First-principles data

Calculations on double perovskite Ba2O6WZn with r²SCAN shifted to the HSE06 gap yield an E_onset (direct absorption, α = 10/μm) of 4.86 eV, an absorption coefficient at 589 nm from direct transitions of 0.00 per μm and a maximum theoretical PV efficiency for a 0.5-micrometer-thick absorber (direct absorption only) of 0.0 %.
With r²SCAN shifted to the HSE06 gap+SOC, we obtain for BiF6Y (Fm-3m) an E_onset (direct absorption, α = 10/μm) of 5.79 eV, an absorption coefficient at 589 nm from direct transitions of 0.00 per μm and a maximum theoretical PV efficiency for a 0.5-micrometer-thick absorber (direct absorption only) of 0.0 %.
With r²SCAN shifted to the HSE06 gap, we obtain for NaSr2MnH6 (Fm-3m) an E_onset (direct absorption, α = 10/μm) of 3.88 eV, an absorption coefficient at 589 nm from direct transitions of 0.00 per μm and a maximum theoretical PV efficiency for a 0.5-micrometer-thick absorber (direct absorption only) of 2.2 %.
Calculations on CsCl-type ClK with r²SCAN+rVV10 shifted to the HSE06 gap yield an E_onset (direct absorption, α = 10/μm) of 7.49 eV, an absorption coefficient at 589 nm from direct transitions of 0.00 per μm and a maximum theoretical PV efficiency for a 0.5-micrometer-thick absorber (direct absorption only) of 0.0 %.
Calculations on Cl8HgNa6 (Fm-3m) with r²SCAN shifted to the HSE06 gap yield an E_onset (direct absorption, α = 10/μm) of 5.29 eV, an absorption coefficient at 589 nm from direct transitions of 0.00 per μm and a maximum theoretical PV efficiency for a 0.5-micrometer-thick absorber (direct absorption only) of 0.0 %.
Calculations on K2NiH6 (Fm-3m) with r²SCAN shifted to the HSE06 gap yield an E_onset (direct absorption, α = 10/μm) of 5.03 eV, an absorption coefficient at 589 nm from direct transitions of 0.00 per μm and a maximum theoretical PV efficiency for a 0.5-micrometer-thick absorber (direct absorption only) of 0.0 %.
Calculations on CaMo2O4 (Fd-3m) with r²SCAN+U shifted to the HSE06 gap yield an E_onset (direct absorption, α = 10/μm) of 4.04 eV, an absorption coefficient at 589 nm from direct transitions of 0.00 per μm and a maximum theoretical PV efficiency for a 0.5-micrometer-thick absorber (direct absorption only) of 1.6 %.
With r²SCAN shifted to the HSE06 gap, we obtain for CaLu2O4 (Fd-3m) an E_onset (direct absorption, α = 10/μm) of 6.24 eV, an absorption coefficient at 589 nm from direct transitions of 0.00 per μm and a maximum theoretical PV efficiency for a 0.5-micrometer-thick absorber (direct absorption only) of 0.0 %.
With r²SCAN shifted to the HSE06 gap, we obtain for C6Cs2N6RuZn (Fm-3m) an E_onset (direct absorption, α = 10/μm) of 6.09 eV, an absorption coefficient at 589 nm from direct transitions of 0.00 per μm and a maximum theoretical PV efficiency for a 0.5-micrometer-thick absorber (direct absorption only) of 0.0 %.
Calculations on Cl6PoRb2 (Fm-3m) with r²SCAN shifted to the HSE06 gap+SOC yield an E_onset (direct absorption, α = 10/μm) of 3.32 eV, an absorption coefficient at 589 nm from direct transitions of 0.00 per μm and a maximum theoretical PV efficiency for a 0.5-micrometer-thick absorber (direct absorption only) of 1.8 %.
Calculations on Fr3H6Ir (Fm-3m) with r²SCAN shifted to the HSE06 gap+SOC yield an E_onset (direct absorption, α = 10/μm) of 5.02 eV, an absorption coefficient at 589 nm from direct transitions of 0.00 per μm and a maximum theoretical PV efficiency for a 0.5-micrometer-thick absorber (direct absorption only) of 0.1 %.
Calculations on Cs2BaPbF6 (Fm-3m) with r²SCAN shifted to the HSE06 gap+SOC yield an E_onset (direct absorption, α = 10/μm) of 5.55 eV, an absorption coefficient at 589 nm from direct transitions of 0.00 per μm and a maximum theoretical PV efficiency for a 0.5-micrometer-thick absorber (direct absorption only) of 0.0 %.
Calculations on CdCl6GeRb2 (Fm-3m) with r²SCAN+rVV10 shifted to the HSE06 gap yield an E_onset (direct absorption, α = 10/μm) of 3.52 eV, an absorption coefficient at 589 nm from direct transitions of 0.00 per μm and a maximum theoretical PV efficiency for a 0.5-micrometer-thick absorber (direct absorption only) of 0.8 %.
With r²SCAN+rVV10 shifted to the HSE06 gap, we obtain for CsH (Pm-3m) an E_onset (direct absorption, α = 10/μm) of 4.04 eV, an absorption coefficient at 589 nm from direct transitions of 0.00 per μm and a maximum theoretical PV efficiency for a 0.5-micrometer-thick absorber (direct absorption only) of 0.7 %.
With r²SCAN shifted to the HSE06 gap+SOC, we obtain for HK3Po (Pm-3m) an E_onset (direct absorption, α = 10/μm) of 3.11 eV, an absorption coefficient at 589 nm from direct transitions of 0.00 per μm and a maximum theoretical PV efficiency for a 0.5-micrometer-thick absorber (direct absorption only) of 7.0 %.
Calculations on AgEuF6Fr2 (Fm-3m) with r²SCAN shifted to the HSE06 gap yield an E_onset (direct absorption, α = 10/μm) of 2.95 eV, an absorption coefficient at 589 nm from direct transitions of 0.00 per μm and a maximum theoretical PV efficiency for a 0.5-micrometer-thick absorber (direct absorption only) of 5.8 %.